DFT results

formula  case  method  remark  result
(111)-oriented germanium in which every top surface atom carries one H atom  etch step (*Ge)3Ge• + BCl3(g) → (*Ge)3GeCl + BCl2(g) (the dangling bond taking Cl from BCl3), simulation box with 1.25 nm² in-plane area  r2SCAN+rVV10  a state is metallic, and so sensitive to the k-mesh  ZPE correction to the reactant adsorption energy 0 eV
β-Si<sub>3</sub>N<sub>4</sub>(0001) with a mixed termination of 6.0 NH<sub>2</sub> nm⁻² and 6.0 NH nm⁻²  etch step (*N)2HfF2 + HF(g) → (*N)HfF3 + *NH (HF breaking the Hf-N back bond; once the site has reacted with 1 HF; Hf in place of the reacting Si atom; the site also has a dative bond to *NH; the site also has a dative bond to *NH2), simulation box with 1.50 nm² in-plane area  r2SCAN+rVV10  -  ZPE correction to the reactant adsorption energy 0.04 eV
bixbyite-structured In<sub>2</sub>O<sub>3</sub> (111) surface without adsorbates  etch step SF4(g) → F (on 2 In) + SF3 (on 1 O) (SF4 breaking its S-F bond), simulation box with 1.78 nm² in-plane area  r2SCAN+rVV10  -  ZPE correction to the reactant adsorption energy 0.01 eV; zero-point energy correction to the reaction energy relative to the separated reactants 0.01 eV
clean (110) surface of InP  reaction Si2H6(g) → SiH3* + SiH3* (dissociative adsorption; SiH3 goes to the In atom and SiH3 to the P atom) at two bonded surface atoms (bare In and bare P), simulation box cross-sectional area: 1.47 nm2  r2SCAN+rVV10  -  zero-point energy correction to the adsorption energy before reaction 0.02 eV; ZPE correction to the reaction energy, separated reactants to product 0.02 eV
Cl-covered Si(111)  reaction PH3(g) + Cl* → PH2* + HCl(g) (exchange with a surface group; the two bonds swap partners) at a surface Si atom, 1.15 nm² cell  r2SCAN+rVV10  -  zero-point energy correction to the adsorption energy before reaction 0.02 eV; zero-point energy correction to the reaction energy (separated reactants to separated products) -0.01 eV